formula & space group & theory & second-order elastic constant C44 [GPa] & Hill-averaged Poisson ratio & longitudinal wave velocity of the polycrystalline aggregate [km/s] & polycrystalline transverse sound velocity [km/s] & θD from elastic constants [K] \\
\hline
HfVNbN3 & I4mm & PET-MAD-S 1.6 (machine-learned potential) & 76.22 & 0.297 & 6.578 & 3.532 & 534.4 \\
half-Heusler TiIrSb & - & PBEsol & 73.19 & 0.327 & 5.000 & 2.537 & 317.4 \\